Calculations on a loss peak (mostly the O-H stretch of weakly hydrogen-bonded OH bonded to Si) in the infrared difference spectrum (after less before, reacting groups only, field normal to the surface, 20 cm-1 line width) of the step O-HfCl3* + N2H4 → O-HfCl2(NHNH2)* + HCl (earlier: HfCl4 binds at O-H and loses Cl as HCl) on hydroxylated (101) face of α-cristobalite SiO2 with 4.9 OH nm⁻² present as single silanols (1.6 nm² cell) with r2SCAN+rVV10 (remark: such values missed their lab check in r2SCAN+rVV10; the product may have lower forms) yield a vibrational frequency in the harmonic approximation of 3777 1/cm.